Calculated properties

We ran WC on PdRuFe4 (space group Cmme) (remark: doubtful: it includes the strain energy of another functional's geometry) and found that its E_form is 0.28 eV/atom.

We ran TPSS on β-pyrochlore CsOs2O6 (remark: doubtful: it includes the strain energy of another functional's geometry) and found that its E_form is -1.15 eV/atom.